1. SiOCH, modeled as methylated amorphous SiO<sub>2</sub> with 2.8 Si-CH<sub>3</sub> and 1.4 OH per nm², reaction [C4H6O2]H* + RuO4 → [C4H6O2]ORuO2(OH)* at a full inhibitor layer of butanoic acid (bound by nPrCOOH + OH* → C4H7O2* + H2O; 0.7 per nm²), 1.45 nm² cell: ωB97M-V//r²SCAN+rVV10 (remark: not checked against measurements; its electronic state is in doubt; one patch of a glass that a learned potential made; the slab may have a lower form) transition-state energy (relative to the separated reactants) 0.68 eV, activation barrier (from the adsorbed state) 1.11 eV
2. bare Ru(0001) slab, reaction Hf(OtBu)4 → Hf(OtBu)3* + OtBu* (Hf(OtBu)4 = tetrakis(tert-butoxo)hafnium) at a full inhibitor layer of butylphosphonic acid (bound by BuPO3H2 → PC4H10O3* + ½ H2; 5.7 per nm²), less one molecule per cell,, 1.57 nm² cell: optB88-vdW//r²SCAN+rVV10 (remark: not checked against measurements; a surface atom is drawn up, over an unknown barrier; from a constrained structure, not a true saddle; the reference layer relaxed to a lower form) transition-state energy (relative to the separated reactants) 6.61 eV, activation barrier (from the adsorbed state) 7.82 eV, shift of the transition-state energy by the inhibitor (inhibited less uninhibited surface, each at its best site) 8.54 eV
3. Cu2O(100) with 5.6 bridging OH per nm² (a model of copper's native oxide), reaction Ru(tmm)(CO)3 → Ru(tmm)(CO)2* + CO (Ru(tmm)(CO)3 = tricarbonyl(trimethylenemethane)ruthenium) at a full inhibitor layer of acetylacetone (enol) (bound by Hacac + OH* → C5H7O2* + H2O; 2.8 per nm²), 1.43 nm² cell: HSE06-D3(BJ)//r²SCAN+rVV10 (remark: not checked against measurements; a higher saddle may lie on the way; from a constrained structure, not a true saddle; the constraint may raise the top) transition-state energy (relative to the separated reactants) 2.83 eV, activation barrier (from the adsorbed state) 3.28 eV, shift of the transition-state energy by the inhibitor (inhibited less uninhibited surface, each at its best site) 1.81 eV
4. non-crystalline Al<sub>2</sub>O<sub>3</sub> with 7.2 surface OH groups per square nanometer, reaction O-H* + Ru(EtCp)2 → O-Ru(EtCp)* + EtCpH (Ru(EtCp)2 = bis(ethylcyclopentadienyl)ruthenium), 1.11 nm² cell: optB88-vdW//r²SCAN+rVV10 (remark: r2SCAN+rVV10 missed its lab check on barriers; one patch of a glass that a learned potential made; the slab has a lower form) transition-state energy (relative to the separated reactants) 0.53 eV
5. bare Mo(110) slab, reaction [C4H9S]* + MoO2(acac)2 → acac* + [C4H9S]MoO2(acac) (MoO2(acac)2 = bis(acetylacetonato)dioxomolybdenum) at a full inhibitor layer of butanethiol (bound by BuSH → C4H9S* + ½ H2; 5.9 per nm²), less one molecule per cell,, 1.54 nm² cell: r²SCAN+rVV10 (remark: not checked against measurements; from a constrained structure, not a true saddle) transition-state energy (relative to the separated reactants) 1.50 eV, activation barrier (from the adsorbed state) 2.36 eV
6. hydrogenated amorphous silicon carbonitride (a-SiCN:H, 39 at.% H, Si<sub>36</sub>N<sub>22</sub>C<sub>28</sub>H<sub>54</sub> cell), reaction Si-CH3 + HCl → Si-Cl + CH4 of one molecule with one Si-CH3 bond, at one 1.87 Å bond picked as typical, with the attacked Si bonded to 1 H and 3 C, and the leaving C to 3 H and 1 Si at angles of 105°, 113° and 114° to the bond: PBE0-D3(BJ) on r²SCAN+rVV10 geometries (remark: barely checked against measurements; the glass is a bond-switching model; probably about 0.2 eV too low, to judge by coupled cluster on molecules; the highest of 2 saddles; a higher saddle may lie on the way) transition-state energy (relative to the free gas and the empty glass) 1.08 eV, activation barrier (from the molecule's lowest state beside the bond) 1.70 eV
7. clean (100) surface of TiN, reaction MoO2Cl2 → MoO2Cl2* (between the inhibitors) at a full inhibitor layer of 1-hexyne (bound by BuCCH → C6H9* + ½ H2; 5.6 per nm²), less one molecule per cell,, 1.78 nm² cell: r²SCAN+rVV10 (remark: not checked against measurements; the top may be a constrained point on the way into the layer) transition-state energy (relative to the separated reactants) -0.44 eV, activation barrier (from the adsorbed state) 0.24 eV
8. bare W(110) slab, reaction Hf(MeCp)2Me(OMe) → Hf(MeCp)2(OMe)* + Me* (Hf(MeCp)2Me(OMe) = methoxo(methyl)bis(methylcyclopentadienyl)hafnium) at a full inhibitor layer of acetic acid (bound by AcOH → C2H3O2* + ½ H2; 7.4 per nm²), less one molecule per cell,, 1.48 nm² cell: rev-vdW-DF2//r²SCAN+rVV10 (remark: not checked against measurements; from a constrained structure, not a true saddle; the inhibitors move aside, over an unknown barrier) transition-state energy (relative to the separated reactants) 3.71 eV, activation barrier (from the adsorbed state) 4.17 eV, shift of the transition-state energy by the inhibitor (inhibited less uninhibited surface, each at its best site) 6.25 eV